Calculated properties

Q: What does DFT-HSE06 give for Ba(N3)Cl (space group #119)?
A: The calculated bandgap is 5.42 eV.

Q: What does PBEsol, Reuss's bound at 300 K give for ScZrN2 (space group #166)?
A: The Reuss lower bound on the bulk modulus at T = 300 K from GGA-PBEsol is 230.8 GPa.